Computed values

crystal, space group, case, method, remark, result
tetragonal Ge2Si2TaW, "P4/mmm, no. 123", -, MACE-MPA-0 (machine-learned potential), -, frequency of the lowest Γ-point optical mode (negative values denote imaginary frequencies) 89.77 cm⁻¹
tetragonal Br6HgK2Zn, "P4/mmm, no. 123", at 4.5 gigapascals, AM05, -, atomic volume 28.5 Å^3/atom
rhombohedral NRu2, "R-3m, no. 166", "+5.4% shear, axes [0001] and [1-100]", DFT-PBE, -, DOS within ~0.2 eV of E_F 1.083 states/eV per atom; average Fermi velocity 4.195 10⁵ m/s; E_strained − E_unstrained 3.885 meV atom⁻¹; shear stress σ_s 1.978 GPa
LiOsGe2O6, Fm-3m, -, DFT-PBEsol, -, atomic volume 10.9 Å^3/atom
tetragonal IrLaP, "I41md, no. 109", "(110) plane strained biaxially by -2.25%, remaining dimensions unchanged", DFT (r2SCAN), -, DOS within ~0.2 eV of E_F 0.601 states/eV per atom; E_strained − E_unstrained 22.64 meV atom⁻¹; mean biaxial stress (tension positive) -8.207 GPa
rhombohedral NNbSiV, "R3m, no. 160", -, DFT (r2SCAN), -, lattice parameter along the a axis 2.989 Å; length of lattice vector c 19.46 Å; calculated density 6.153 g/cm^3; average distance from each atom to its closest neighbor 2.196 Å; minimum first-shell coordination distance d_min of V 1.972 Å; distance from vanadium to the furthest atom in its first coordination sphere 1.972 Å
tetragonal Pd2Si2Th, "I4/mmm, no. 139", -, SevenNet-l3i5 (machine-learned potential), -, frequency of the lowest Γ-point optical mode (negative values denote imaginary frequencies) 92.37 cm⁻¹
rhombohedral Cl3V, "R-3, no. 148", -, DFT (r2SCAN), not the ground state, net magnetic moment μ 0.00 Bohr magnetons per atom